Task: estimate the HSE06 result for interstitial oxygen close to the interface between Al2O3 and GaN(0001) (5.9 Å into the GaN from interface 1, the Ga face, (0001), of GaN against Al2O3, bonded to 4 Ga at charge +2, bonded to 3 Ga + 1 N at charge 0) (remark: one site in one model; includes a wider rearrangement of the stack; the defect moves or rebonds away from this site; this method missed its lab check).
Answer: (+1/0) charge transition level above the VBM of amorphous Al2O3 1.94 eV and (+1/0) charge transition level below the CBM of amorphous Al2O3 3.50 eV

Task: estimate the rev-vdW-DF2 result for solid V(C9H18N)4 (C9H18N has SMILES CC(C)(C)C(=[N-])C(C)(C)C) (molecular crystal, space group Pnna, 4 formula units per primitive cell).
Answer: volumetric mass density 1.071 g cm⁻³, shortest cell axis length 15.020 Å, second-longest unit-cell edge 15.374 Å and largest lattice constant 16.440 Å

Task: estimate the PBE0-D3(BJ)//ωB97X-D3(BJ) result for the gas-phase dissociative ionization e⁻ + LaEt3 → LaEt2⁺ + C2H5 + 2 e⁻ (remark: not checked against measurements).
Answer: thermodynamic energy threshold E_thr at 0 K 7.23 eV

Q: What does HSE06 give for a Zn-for-Ga substitution in monoclinic gallium oxide (Ga site with O coordination number 4 and average bond distance 1.84 Å, supercell moment 2 μB for charge +1, 1 μB for charge 0, metastable atomic arrangement for charge 0) (remark: the carrier changes its orbital on the way; the host also self-traps holes; from an extrapolated curve; such barriers missed their lab check, and real ones can be far lower)?
A: The classical barrier for hole capture at charge state 0 (configuration-coordinate diagram) is 0.03 eV and the nonradiative hole capture barrier in the Marcus approximation, charge state 0 before capture is 0.05 eV.